Al₄Sb₂AsP [#111]; PBEsol+D3(BJ) (remark: doubtful: it includes the strain energy of another functional's geometry); energy of mixing from Al4Sb3P and Al4As3P in the P-43m structure 19.83 meV/atom